chromium diboride (Cmmm, #65), uudd state by DFT (PBEsol) => total magnetic moment per atom 0.00 Bohr magnetons per atom
HgAsP (C2, #5), uniaxial [010] strain of -3.6% by DFT (PBEsol) => cell volume per atom 21.9 Å^3/atom
Ag2CdSiSe4 (I-42m, #121) by PET-MAD-S 1.6 (machine-learned potential) => bulk modulus 52 GPa
Ca-Ag-Bi compound CaAgBi (P6_3/mmc, #194) by rMS-RPBEl => cell volume per atom 28.1 Å^3/atom
C7H5P (Pc, #7), uniaxial [010] strain of -0.5% by rVV10 => strain energy per atom 0.009 meV atom⁻¹, longitudinal stress in uniaxial tension (+) or compression (−) -0.049 GPa
Sc2GeO4 (R-3m, #166), at 1.5 gigapascals by DFT (PBEsol) => theoretical minimum direct band gap 2.172 eV
Ta-Rh-Co-Hg compound TaRhCoHg (I-4m2, #119) by SevenNet-0 (machine-learned potential) (remark: doubtful: it relaxed to a cell whose proportions differ from the given one's by over 8%) => stiffness matrix element C44 53.96 GPa, Hill-averaged Poisson ratio 0.455, speed of sound (longitudinal, polycrystalline) 4.028 km/s, transverse sound velocity vt of the polycrystalline aggregate 1.152 km/s, Debye temperature from elastic constants 155.9 K
oxammite (C2H10N2O5), at 8 gigapascals by LAK => theoretical minimum direct band gap 3.641 eV
Y2Pt10Cd3Ga (Amm2) by PET-OMat-S (machine-learned potential) (remark: without LO-TO splitting) => ω_max(Γ) 194 cm⁻¹
Pd-Cu-In compound Pd2CuIn (Fm-3m, #225) by hybrid DFT (HSE06) => electronic DOS in a window of about ±0.2 eV centered on the Fermi energy 0.317 states/eV per atom, ⟨vF⟩ 10.24 10⁵ m/s
Ti-Mg compound Ti5Mg3 (Cmmm, #65) by DFT (LDA) => ΔEf 0.19 eV/atom
lead tin mercury selenide PbSn4HgSe6 (P2/m, #10), biaxially strained by +1% in the (010) plane by DFT (r2SCAN) => cell parameter a 7.431 Å, lattice parameter b 4.207 Å, c-axis lattice parameter 10.48 Å, density ρ 6.873 g/cc, mean nearest-neighbour distance 2.957 Å, shortest Pb–X distance (X in the first shell) 3.039 Å
hafnium indium oxide Hf3InO (Cmcm, #63), biaxially strained by -1.5% in the (001) plane by MACE-MPA-0 (machine-learned potential) => strain energy per atom 5.295 meV atom⁻¹, avg. in-plane stress (+ = tension) -3.270 GPa
Na-Cu-Ca-Bi compound Na2Cu2CaBi2 (R-3m, #166) by HISS => cell volume per atom 25.1 Å^3/atom
c-Zr3N4 (I-43d) by hybrid DFT (HSE06) => theoretical minimum direct band gap 1.580 eV; vs expt.: band gap 1.6 eV (cubic Th3P4 type, direct; spectroscopy combined with theory, soft X-ray spectroscopy)
yttrium gallium oxide Y6Ga2O (Fm-3m, #225) by hybrid DFT (HSE06) => theoretical energy gap 0.00 eV
Mn-Fe-Co-Ni compound MnFe3Co2Ni2 (Amm2, #38), at 15 gigapascals by DFT (PBEsol) => distance from Fe to its farthest first-shell neighbor 2.440 Å, change in cell volume -6.175 %
Cs2Hg2Br2I3Cl (Pm, #6), uniaxial [001] strain of -0.8% by SOGGA => theoretical minimum direct band gap 2.182 eV
magnesium yttrium tantalum oxide Mg2YTaO6 (R3, #146) by DFT (LDA) (remark: doubtful: it includes the strain energy of another functional's geometry) => ΔEf -3.35 eV/atom
Hf3PN (Cmcm, #63) by SevenNet-l3i5 (machine-learned potential) => softest optical mode frequency at q = 0 (negative if unstable) 72.95 cm⁻¹
PbZrN2 (R-3m) by SevenNet-0 (machine-learned potential) => softest optical mode frequency at q = 0 (negative if unstable) -131.8 cm⁻¹
Cr-Rh compound CrRh3 (Pm-3m, #221), parallel spin alignment by DFT (r2SCAN) (remark: doubtful) => cell volume per atom 13.6 Å^3/atom
lithium lead niobium oxide Li2PbNb2O7 (I4/mmm, #139) by WC => theoretical minimum direct band gap 2.096 eV
Li8Cu (I4/mmm), -1% biaxial strain in the (100) plane by BEEF-vdW => theoretical energy gap 0.00 eV